First-principles data

With DFT-r2SCAN, we obtain for vacancy-mediated Sc diffusion in Hf (hafnium) (P63/mmc, hexagonal) (substituting for Hf, as a complex with a vacant Hf site) a magnetic moment of Sc (at the transition state) of 0.01 μB, a relaxation volume (at the transition state) of -7.1 Å³ and a shortest Sc-Hf distance (at the transition state) of 3.05 Å.